## the aqueous cleavage of the Si-O bond of SiF3-OB(OH)2 (a cluster model of borosilicate glass) by HF, 3 further explicit waters, etchant at 1 mol/L, associative path
ωB97M-V/SMD//B3LYP-D4 results
remark: this method missed its lab check
electronic energy of the third intermediate relative to the separated reactants (adduct): -81.6 kJ/mol
electronic energy of the fourth transition state relative to the separated reactants (Si-O breaks): -58.0 kJ/mol
electronic energy of the product complex relative to the separated reactants: -88.2 kJ/mol

## breaking of the Si-N bond by F⁻(aq) in silicon nitride modeled as the cluster Si(NH2)2F-NHSiH3, 3 further explicit waters, etchant at 1 mol/L, associative path
ωB97M-V/SMD//B3LYP-D4 results
remark: this method missed its lab check
electronic energy of the third intermediate relative to the separated reactants (adduct): -62.0 kJ/mol
electronic energy of the fourth transition state relative to the separated reactants (H transfer): -35.3 kJ/mol
electronic energy of the fourth intermediate relative to the separated reactants (adduct): -44.5 kJ/mol
electronic energy of the fifth transition state relative to the separated reactants (Si-N breaks): -25.0 kJ/mol
electronic energy of the product complex relative to the separated reactants: -88.7 kJ/mol

## aqueous Si(CH2SiH3)2(OH)-CH2SiH3 + H3O⁺ acid hydrolysis reaction (Si–C cleavage, cluster model of SiC or SiCO), 3 further explicit waters, etchant at 1 mol/L, dissociative path
ωB97M-V/SMD//B3LYP-D4 results
remark: this method missed its lab check; probably too high, as the hydronium must stay beside the bond
electronic energy of the third intermediate relative to the separated reactants (with the bond broken and nothing in its place): 53.0 kJ/mol
electronic energy of the product complex relative to the separated reactants: -108.6 kJ/mol

## wet-etch step in which HF and H3O⁺ in water jointly break the Ge-O bond of the GeO2 cluster model GeF3-OGe(OH)3, 3 further explicit waters, etchant at 1 mol/L, its parts already together, associative path
ωB97M-V/SMD//B3LYP-D4 results
remark: this method missed its lab check
electronic energy of the third intermediate relative to the separated reactants (adduct): -127.5 kJ/mol
electronic energy of the fourth transition state relative to the separated reactants (Ge-O breaks and H transfer): -84.6 kJ/mol
electronic energy of the product complex relative to the separated reactants: -129.4 kJ/mol

## the aqueous cleavage of the Si-N bond of SiF3-N(SiH3)2 (a cluster model of silicon nitride) by H2PO4⁻, 3 further explicit waters, etchant at 1 mol/L, associative path
ωB97M-V/SMD//B3LYP-D4 results
remark: this method missed its lab check
electronic energy of the third intermediate relative to the separated reactants (adduct): -79.3 kJ/mol
electronic energy of the fourth transition state relative to the separated reactants (H transfer): -56.0 kJ/mol
electronic energy of the fourth intermediate relative to the separated reactants (adduct): -89.5 kJ/mol
electronic energy of the fifth intermediate relative to the separated reactants (adduct): -100.0 kJ/mol
electronic energy of the sixth transition state relative to the separated reactants (Si-N breaks): -80.2 kJ/mol
electronic energy of the product complex relative to the separated reactants: -98.5 kJ/mol

## the aqueous cleavage of the Si-N bond of Si(NH2)3-N(SiH3)2 (a cluster model of silicon nitride) by water (helped by HF), 3 further explicit waters, etchant at 1 mol/L, associative path
ωB97M-V/SMD//B3LYP-D4 results
remark: this method missed its lab check
electronic energy of the third intermediate relative to the separated reactants (adduct): -136.5 kJ/mol
electronic energy of the fourth transition state relative to the separated reactants (Si-O forms): -82.0 kJ/mol
electronic energy of the fourth intermediate relative to the separated reactants (adduct): -93.3 kJ/mol
electronic energy of the fifth transition state relative to the separated reactants (2 H transfers): -77.7 kJ/mol
electronic energy of the fifth intermediate relative to the separated reactants (adduct): -165.3 kJ/mol
electronic energy of the sixth transition state relative to the separated reactants (2 H transfers): -78.0 kJ/mol

## HF2⁻ attack on an YCl2(H2O)-OY(OH)2(H2O) cluster representing Y2O3 with Y–O bond rupture in aqueous medium, 3 further explicit waters, etchant at 1 mol/L, a path on which the metal first binds the new group
ωB97M-V/SMD//B3LYP-D4 results
remark: this method missed its lab check; includes the metal's uptake of water; the metal may hold too few waters; forms with a further bridge, which can be much lower, were left out
electronic energy of the third intermediate relative to the separated reactants (with the bond whole and a new group other than water on the metal): -214.2 kJ/mol
electronic energy of the fourth transition state relative to the separated reactants (Y-O breaks): -196.3 kJ/mol
electronic energy of the product complex relative to the separated reactants: -216.3 kJ/mol

## the aqueous cleavage of the Si-N bond of Si(NH2)(OH)2-NHSiH3 (a cluster model of silicon nitride) by HF2⁻, 3 further explicit waters, etchant at 1 mol/L, associative path
ωB97M-V/SMD//B3LYP-D4 results
remark: this method missed its lab check
electronic energy of the third intermediate relative to the separated reactants (adduct): -70.1 kJ/mol
electronic energy of the fourth transition state relative to the separated reactants (Si-N breaks): -57.7 kJ/mol
electronic energy of the product complex relative to the separated reactants: -131.9 kJ/mol

## HF-induced splitting of the Si–N bond in a water-solvated silicon nitride cluster (Si(NH2)2(OH)-NHSiH3), 3 further explicit waters, etchant at 1 mol/L, associative path
ωB97M-V/SMD//B3LYP-D4 results
remark: this method missed its lab check
electronic energy of the third intermediate relative to the separated reactants (adduct): -124.7 kJ/mol
electronic energy of the fourth transition state relative to the separated reactants (Si-F forms): -88.0 kJ/mol
electronic energy of the fourth intermediate relative to the separated reactants (adduct): -138.0 kJ/mol
electronic energy of the fifth transition state relative to the separated reactants (H transfer): -96.1 kJ/mol
electronic energy of the fifth intermediate relative to the separated reactants (adduct): -104.4 kJ/mol
electronic energy of the sixth transition state relative to the separated reactants (H transfer): -86.0 kJ/mol

## the aqueous cleavage of the Si-O bond of SiF3-OAs(OH)2 (a cluster model of arsenic-doped oxide) by water, 3 further explicit waters, in pure water, associative path
ωB97M-V/SMD//B3LYP-D4 results
remark: this method missed its lab check
electronic energy of the third intermediate relative to the separated reactants (adduct): -38.3 kJ/mol
electronic energy of the fourth transition state relative to the separated reactants (Si-O breaks): -24.9 kJ/mol
electronic energy of the product complex relative to the separated reactants: -56.7 kJ/mol

## reaction in which OH⁻ cleaves the Ge–N bond of Ge(OH)3-NH2, a model fragment of an oxidised germanium nitride surface, in an aqueous medium, 3 further explicit waters, etchant at 1 mol/L, associative path
ωB97M-V/SMD//B3LYP-D4 results
remark: this method missed its lab check
electronic energy of the third intermediate relative to the separated reactants (adduct): -85.4 kJ/mol
electronic energy of the fourth transition state relative to the separated reactants (Ge-N breaks): -75.6 kJ/mol
electronic energy of the product complex relative to the separated reactants: -94.8 kJ/mol

## scission by HF(aq) with H3PO4(aq) of the Si–N bond in the Si(NH2)3-N(SiH3)2 cluster model of SiN_x, 3 further explicit waters, etchant at 1 mol/L, its parts already together, associative path
ωB97M-V/SMD//B3LYP-D4 results
remark: this method missed its lab check
electronic energy of the third intermediate relative to the separated reactants (adduct): -226.1 kJ/mol
electronic energy of the fourth transition state relative to the separated reactants (H transfer): -170.2 kJ/mol
electronic energy of the fourth intermediate relative to the separated reactants (adduct): -183.8 kJ/mol
electronic energy of the fifth transition state relative to the separated reactants (Si-N breaks): -156.5 kJ/mol
electronic energy of the product complex relative to the separated reactants: -204.3 kJ/mol

## aqueous cleavage of the Si-O bond of Si(OH)2(O⁻)-OSiH3 (a cluster model of SiO2 in an alkali) by water (helped by H3PO4), 3 further explicit waters, etchant at 1 mol/L, associative path
ωB97M-V/SMD//B3LYP-D4 results
remark: this method missed its lab check
electronic energy of the third intermediate relative to the separated reactants (adduct): -72.1 kJ/mol
electronic energy of the fourth transition state relative to the separated reactants (Si-O breaks): -69.1 kJ/mol
electronic energy of the product complex relative to the separated reactants: -106.2 kJ/mol

## the aqueous cleavage of the Si-N bond of Si(CH3)(NH2)2-NHSiH3 (a cluster model of SiCN) by water (helped by H3PO4), 3 further explicit waters, etchant at 1 mol/L, associative path
ωB97M-V/SMD//B3LYP-D4 results
remark: this method missed its lab check
electronic energy of the third intermediate relative to the separated reactants (adduct): -109.8 kJ/mol
electronic energy of the fourth transition state relative to the separated reactants (Si-N breaks): -85.3 kJ/mol
electronic energy of the product complex relative to the separated reactants: -158.8 kJ/mol

## H3PO4-assisted hydrolysis of the Si–N bond of Si(NH2)2-NH in the Si(NH2)2NH(SiH2NH) ring (a silicon nitride cluster model) in aqueous solution, 3 further explicit waters, etchant at 1 mol/L, associative path
ωB97M-V/SMD//B3LYP-D4 results
remark: this method missed its lab check
electronic energy of the third intermediate relative to the separated reactants (adduct): -153.8 kJ/mol
electronic energy of the fourth transition state relative to the separated reactants (Si-O forms and H transfer): -118.6 kJ/mol
electronic energy of the fourth intermediate relative to the separated reactants (adduct): -199.5 kJ/mol
electronic energy of the fifth transition state relative to the separated reactants (Si-O breaks): -108.3 kJ/mol
electronic energy of the fifth intermediate relative to the separated reactants (adduct): -161.7 kJ/mol
electronic energy of the sixth transition state relative to the separated reactants (Si-N breaks): -149.1 kJ/mol

## the aqueous cleavage of the Si-N bond of Si(NH2)3-N(SiH3)2 (a cluster model of silicon nitride) by water (helped by H2PO4⁻), 3 further explicit waters, etchant at 1 mol/L, associative path
ωB97M-V/SMD//B3LYP-D4 results
remark: this method missed its lab check
electronic energy of the third intermediate relative to the separated reactants (adduct): -48.2 kJ/mol
electronic energy of the fourth transition state relative to the separated reactants (Si-N breaks): -43.9 kJ/mol
electronic energy of the product complex relative to the separated reactants: -136.7 kJ/mol

## NH3-mediated Si–O bond scission in the SiO2 model cluster Si(OSiH3)F2-OSiH3 in water, 3 further explicit waters, etchant at 1 mol/L, associative path
ωB97M-V/SMD//B3LYP-D4 results
remark: this method missed its lab check
electronic energy of the third intermediate relative to the separated reactants (adduct): -47.9 kJ/mol
electronic energy of the fourth transition state relative to the separated reactants (Si-O breaks): -36.2 kJ/mol
electronic energy of the product complex relative to the separated reactants: -59.0 kJ/mol

## scission by HF(aq) with H3PO4(aq) of the Si–N bond in the SiF3-N(SiH3)2 cluster model of SiN_x, 3 further explicit waters, etchant at 1 mol/L, its parts already together, associative path
ωB97M-V/SMD//B3LYP-D4 results
remark: this method missed its lab check
electronic energy of the third intermediate relative to the separated reactants (adduct): -107.0 kJ/mol
electronic energy of the fourth transition state relative to the separated reactants (Si-N breaks): -76.5 kJ/mol
electronic energy of the product complex relative to the separated reactants: -99.9 kJ/mol

## aqueous cleavage of the Si-N bond of Si(NH2)3-NHSiH3 (a cluster model of silicon nitride) by water (helped by NH4⁺), 3 further explicit waters, etchant at 1 mol/L, associative path
ωB97M-V/SMD//B3LYP-D4 results
remark: this method missed its lab check
electronic energy of the third intermediate relative to the separated reactants (adduct): -88.5 kJ/mol
electronic energy of the fourth transition state relative to the separated reactants (H transfer): -42.4 kJ/mol
electronic energy of the fourth intermediate relative to the separated reactants (adduct): -53.1 kJ/mol
electronic energy of the fifth transition state relative to the separated reactants (H transfer): -37.9 kJ/mol
electronic energy of the fifth intermediate relative to the separated reactants (adduct): -64.0 kJ/mol
electronic energy of the sixth transition state relative to the separated reactants (Si-N breaks): -48.1 kJ/mol

## aqueous cleavage of the Si-N bond of Si(NH2)3-N(SiH3)2 (a cluster model of silicon nitride) by acetic acid, 3 further explicit waters, etchant at 1 mol/L, associative path
ωB97M-V/SMD//B3LYP-D4 results
remark: this method missed its lab check
electronic energy of the third intermediate relative to the separated reactants (adduct): -97.4 kJ/mol
electronic energy of the fourth transition state relative to the separated reactants (Si-N breaks): -16.2 kJ/mol
electronic energy of the product complex relative to the separated reactants: -107.9 kJ/mol

## acid hydrolysis of the Ge–O bond in the GeO2 cluster model Ge(OH)2F-OGe(OH)3 by aqueous H3O⁺, 3 further explicit waters, etchant at 1 mol/L, associative path
ωB97M-V/SMD//B3LYP-D4 results
remark: this method missed its lab check; probably too high, as the hydronium must stay beside the bond
electronic energy of the third intermediate relative to the separated reactants (adduct): -49.1 kJ/mol
electronic energy of the fourth transition state relative to the separated reactants (Ge-O breaks): -34.1 kJ/mol
electronic energy of the product complex relative to the separated reactants: -42.6 kJ/mol

## hydrolysis of the Si–Ge bond in the SiGe cluster model SiH(OH)2-GeH3 by H2O in aqueous solution, 3 further explicit waters, in pure water, associative path
ωB97M-V/SMD//B3LYP-D4 results
remark: this method missed its lab check
electronic energy of the third intermediate relative to the separated reactants (with the bond broken and a new group on the center): -0.2 kJ/mol
electronic energy of the fourth transition state relative to the separated reactants (H transfer): 4.5 kJ/mol
electronic energy of the product complex relative to the separated reactants: -126.5 kJ/mol

## the aqueous cleavage of the Si-N bond of Si(OH)3-NH2 (a cluster model of silicon nitride) by OH⁻, 4 further explicit waters, etchant at 1 mol/L, associative path
ωB97M-V/SMD//B3LYP-D4 results
remark: this method missed its lab check
electronic energy of the third intermediate relative to the separated reactants (adduct): -85.3 kJ/mol
electronic energy of the fourth transition state relative to the separated reactants (Si-N breaks): -77.9 kJ/mol
electronic energy of the product complex relative to the separated reactants: -124.8 kJ/mol

## the aqueous cleavage of the Hf-O bond of Hf(OH)3-OHf(OH)3 (a cluster model of HfO2) by two HF, 3 further explicit waters, etchant at 1 mol/L, its parts already together, a path on which the metal first binds the new group
ωB97M-V/SMD//B3LYP-D4 results
remark: this method missed its lab check; includes the metal's uptake of water; the metal may hold too few waters; forms with a further bridge, which can be much lower, were left out
electronic energy of the third intermediate relative to the separated reactants (with the bond whole and a new group other than water on the metal): -244.7 kJ/mol
electronic energy of the fourth transition state relative to the separated reactants (Hf-O breaks): -236.3 kJ/mol
electronic energy of the product complex relative to the separated reactants: -267.2 kJ/mol